| formula | symmetry | system | functional | remark | spin density integrated over the atom's Voronoi cell [electrons] |
|---|---|---|---|---|---|
| monoclinic HfO2 | P21/c | La on Hf's site next to Si on Hf's site, charge 0, spin 1/2, about C1 symmetry, nucleus: Hf with 7 O at 2.01 to 2.33 Å, 2.11 Å from the atom with the most spin | DD-PBE0 on HSE06 geometries | a lower, rearranged state exists | -0.002 |